When Sr<sub>2</sub>Mg<sub>2</sub>SiSn (P2<sub>1</sub>/m, no. 11) is calculated with DFT-r2SCAN, the unit-cell parameter a is 9.053 Å, the b-axis lattice constant is 4.655 Å, the c lattice constant is 9.055 Å, the D<sub>calc</sub> is 3.656 g cm⁻³, the mean nearest-neighbour (NN) spacing is 3.019 Å and the angle β between the conventional lattice vectors a and c is 118.1 degrees.

When GaCrSe<sub>3</sub> (Cmc2<sub>1</sub>, no. 36) is calculated with PBE0-1/3, the magnetization M is 0.6 μ_B/atom.

We ran rVV10 on a neutral Ca vacancy in HgCa<sub>2</sub>I<sub>4</sub> (R-3m, no. 166) (28-atom supercell, referenced to the pure elements) and found that its energy of formation is 5.4 eV.

When a (11-20)-oriented BeRb<sub>4</sub>P<sub>2</sub> surface (R-3m, no. 166) (film thickness 14.4 Å) is calculated with sX-LDA, the calculated E<sub>gap</sub> is 0.5 eV.

When Sc-site Sb in Sc<sub>2</sub>C (P-3m1, no. 164) (1 in every 18 substituted) is calculated with DFT-r2SCAN, the N(E) within ~0.4 eV of E<sub>F</sub> is 0.692 states/eV per atom.

When the (11-20) surface of Hf2AlN (R-3m) (4.7 Å film) is calculated with SOGGA, the N(E) within ~0.2 eV of E<sub>F</sub> is 0.488 states/eV per atom.

We ran r2SCAN+SOC on RhIrLa<sub>2</sub>Mg<sub>4</sub> (Amm2, no. 38) and found that its N(E) within ~0.4 eV of E<sub>F</sub> is 0.620 states/eV per atom.

We ran PET-MAD-S 1.6+D3(BJ) (machine-learned potential) on LuYCl<sub>2</sub>Br<sub>4</sub> (C2, no. 5) and found that its volume is 33 Å³ per atom.